Simulation summary

DFT-PBEsol gives a vacancy–N defect pair (V_Al–Nᵢ) in Al₃Hf in #139 (vacancy on the 4d Al site, in a hole beside the vacant site, D022 structure) (remark: not checked against measurements) a formation energy relative to that of N's most stable site (extreme Al-rich limit, where a native defect costs no energy) of 2.08 eV, a formation energy relative to that of N's most stable site (extreme Hf-rich limit, where a native defect costs no energy) of 1.34 eV and a formation energy relative to that of N's most stable site (chemical potentials midway between their two extremes) of 1.71 eV.
r2SCAN+rVV10 predicts that the reaction ZnEt2 → ZnEt* + Et* (dissociative adsorption) on clean Ti(0001) (slab model with a 1.19 nm² lateral cell) (remark: not checked against measurements; may bind too weakly, as it quenches the slab's magnetism in r2SCAN+rVV10; r2SCAN+rVV10's magnetism here may be an artefact) has an adsorption energy before reaction (negative if bound) of -1.88 eV.
DD-PBE0 on HSE06 geometries predicts that Y on C's site in C in Fd-3m (charge 0, spin 1/2, about Cs symmetry, nucleus: Y with 12 C at 1.94 to 2.65 Å, part of the defect, 1.94 Å from the atom with the most spin) has a net spin on the atom (in its Voronoi cell) of 0.119 electrons.
transition-state theory on ωB97M-V//r2SCAN+rVV10 with a CCSD(T) cluster correction gives the ligand transfer O* + SiF4 → O-SiF3* + F*, which hands F to a top Si atom (originally bonded to 4 O) on a-SiO₂ carrying 1.4 free OH nm⁻² (periodic surface cell, 1.45 nm² in area) (remark: not checked against measurements; one patch of a glass that a learned potential made; the site is in a strained three-membered ring; the surface is metastable, as it has a lower form) a log10 of the rate of crossing the barrier in s⁻¹ (from the gas at 1 Torr, per free site, 150 °C) of -8.0, a log10 of the rate of crossing the barrier in s⁻¹ (from the gas at 1 Torr, per free site, 250 °C) of -6.2, a log10 of the rate of crossing the barrier in s⁻¹ (from the gas at 1 Torr, per free site, 350 °C) of -5.1, a log10 of the rate constant of crossing the barrier in s⁻¹ (from the adsorbed state, 150 °C) of -2.2, a log10 of the rate constant of crossing the barrier in s⁻¹ (from the adsorbed state, 250 °C) of 0.4 and a log10 of the rate constant of crossing the barrier in s⁻¹ (from the adsorbed state, 350 °C) of 2.2.
LAK on r2SCAN geometries predicts that a Ga atom (neighbours O at 1.80, 1.87 and 1.90 Å; H at 1.60 Å; nearest metal Ga at 2.83 Å; 1.6 Å from the defect) at an O vacancy holding one H (charge +1; as H on metal; the missing O was bonded to 2 Ga and 2 Zn; nearest metals Ga at 1.7 Å, Ga at 2.2 Å, Zn at 2.5 Å, Zn at 2.5 Å and Zn at 2.9 Å) in amorphous Ga-Zn oxide (Ga:Zn = 2:1) (remark: such values missed their lab check; a learned potential made the glass) has a quadrupole coupling C_Q of ⁷¹Ga of -21.1 MHz and a field-gradient asymmetry η of 0.78.
DFT-HSE06 gives a H–vacancy defect pair (Hᵢ–V_Ga) in GaAs (most stable configuration of each charge state) (remark: the spin is unsure) a transition level above the valence band top at a hydrostatic volume change of -1.5% (0/-1) of 0.229 eV, a transition level above the valence band top at a hydrostatic volume change of +1.5% (0/-1) of 0.245 eV, a transition level above the valence band top at -2% biaxial strain in the (001) plane in the most favourable orientation (0/-1) of 0.105 eV, a transition level above the valence band top at +2% biaxial strain in the (001) plane in the most favourable orientation (0/-1) of 0.107 eV, a transition level above the valence band top at -1% strain under uniaxial stress along [110] in the most favourable orientation (0/-1) of 0.169 eV and a transition level above the valence band top at +1% strain under uniaxial stress along [110] in the most favourable orientation (0/-1) of 0.202 eV.
PBEsol ΔSCF on r2SCAN+rVV10 geometries gives a surface N atom (bonded to 2 H and 2 Si; donating 2 H bonds to O; 1.3 Å below the adsorbate-free surface's top heavy atom) beside intact adsorbed BCl3 on β-Si₃N₄ (0001) facet functionalized with OH at 6.0/nm² and NH at 6.0/nm² (θ = 0.67 nm⁻²) (remark: its lab check passed, but had no case like this; the surface is metastable, as it has a lower form; a bond of the surface opens) a core-level N 1s binding energy (from the vacuum level of the adsorbate-free surface, calibrated to one measured line) of 405.57 eV and a core-level N 1s binding-energy shift (relative to the substrate's own line) of 2.65 eV.
r2SCAN+rVV10 predicts that SiF₄ adsorbed on the hydroxylated monoclinic HfO₂ (001) surface (7.6 bridging OH/nm²) (intact molecule, surface coverage 0.95 nm^-2) has a shortest bond from adsorbate F to surface Hf of 2.17 Å, a shortest bond from adsorbate Si to surface O of 1.69 Å, a shortest hydrogen bond (O-H···F, from the surface's H to the acceptor) of 2.18 Å and a largest change in Si-F bond length on adsorption of 0.264 Å.
DFT-PBEsol predicts that an isolated 3 nm thick (111) slab of Co in #225 (decomposed using atomic-sphere projections, conduction along [101̄] at 300 K, film of 15 atomic planes) has a share of the ballistic conductance (layer 1 from the top) of 6.5 %, a share of the ballistic conductance (layer 2 from the top) of 5.5 %, a share of the ballistic conductance (layer 3 from the top) of 7.2 %, a share of the ballistic conductance (layer 4 from the top) of 6.5 %, a share of the ballistic conductance (layer 5 from the top) of 7.2 % and a share of the ballistic conductance (layer 6 from the top) of 6.7 %.
PBEsol ΔSCF on r2SCAN+rVV10 geometries predicts that a C atom (bonded to 2 H, C and Ga; C-C 1.52 Å, C-Ga 2.03 Å) of intact adsorbed GaEt3 on hydroxylated monoclinic ZrO2(-111), with 4.5 bridging OH per nm² (coverage 0.75 per nm²) (remark: its lab check passed, but had no case like this; a bond of the surface opens) has a core-level C 1s binding energy (from the vacuum level of the adsorbate-free surface, calibrated to one measured line) of 288.43 eV.
collision-limit rate theory on CCSD(T)//ωB97X-D3(BJ) predicts that the protolytic elimination of HF from Ga(NH₂)F₂ + NH₃ to form Ga(NH₂)₂F in the gas phase (remark: the same calculation in ωB97M-V missed its lab check on rates; no saddle was found, and the real rate may be far lower; the pair may be trapped as a complex) has a log10 of an upper bound on the rate constant in cm³ molecule⁻¹ s⁻¹ (100 °C, high-pressure limit) of -14.1, a log10 of an upper bound on the rate constant in cm³ molecule⁻¹ s⁻¹ (200 °C, high-pressure limit) of -12.9, a log10 of an upper bound on the rate constant in cm³ molecule⁻¹ s⁻¹ (300 °C, high-pressure limit) of -12.1 and a log10 of an upper bound on the rate constant in cm³ molecule⁻¹ s⁻¹ (400 °C, high-pressure limit) of -11.5.
PBEsol ΔSCF on r2SCAN+rVV10 geometries predicts that a C atom (in C3H9Si; bonded to 3 H and Si, and to Ru of the surface; one of 2 alike) of the adsorbed product of the step SiMe3(NMe2) → SiMe3* + NMe2* on clean Ru(0001) (θ = 0.99 nm⁻²) (remark: not checked against measurements; the product may have lower forms) has a core-level C 1s binding-energy shift (relative to C bonded to 3 H and Si in gaseous SiMe3(NMe2), after adding the adsorbate-free surface's work function) of -0.75 eV.
DFT-HSE06 gives a La–La defect pair (La_Al–La_Al) in α-Al₂O₃ (charge +1, spin 1/2, about C1 symmetry, nucleus: La with 10 O at 2.11 to 3.05 Å, part of the defect, 2.64 Å from the atom with the most spin) a net spin on the atom (in its Voronoi cell) of -0.004 electrons, a net p spin on the atom (in its PAW sphere) of 0.001 electrons and a net d spin on the atom (in its PAW sphere) of -0.005 electrons.
RPBE//rev-vdW-DF2 predicts that SiH(CH₃)₃* → SiH(CH₃)₂* + CH₃* on N(CH₃)₂-precovered Mo(110) (4.5 N(CH₃)₂/nm²) (slab area 1.12 × 10⁻¹⁴ cm² per cell) (remark: the layer rearranges into a higher form than its reference, and a lower one may exist; the barrier may be too low, as DFT didn't follow the whole path) has an energy of the transition state relative to the gas-phase reactant of 3.08 eV.
PBEsol ΔSCF on r2SCAN+rVV10 geometries predicts that an O atom (in ClMoO2; bonded to Mo, and to Zn of the surface) of reacted MoO2Cl2 (split into ClMoO2 (on O and Zn) and Cl (on Zn)) on bare (101̄0) facet of hexagonal wurtzite ZnO (θ = 0.75 nm⁻²) (remark: its lab check passed, but had no case like this; other products may be lower) has a core-level O 1s binding energy (from the vacuum level of the adsorbate-free surface, calibrated to one measured line) of 535.64 eV and a core-level O 1s binding-energy shift (relative to the substrate's own line) of 0.03 eV.
harmonic transition-state theory on RPBE//rev-vdW-DF2 predicts that the reaction PtCl2(CO)2* → PtCl2(CO)* + CO* on Si-terminated PtSi(011) (axes b < a < c) precovered with 5.7 Cl per nm² (slab area 1.58 × 10⁻¹⁴ cm² per cell) (remark: the saddle has no imaginary mode on a rigid slab; the surface itself rearranges; the layer rearranges into a higher form than its reference, and a lower one may exist; may be too fast, as any rise to the separated fragments isn't counted; the reactant is unbound in this method, so this means little) has a log10 of the forward rate constant in s⁻¹ (200 °C) of -21.3, a log10 of the forward rate constant in s⁻¹ (300 °C) of -15.5 and a log10 of the forward rate constant in s⁻¹ (400 °C) of -11.5.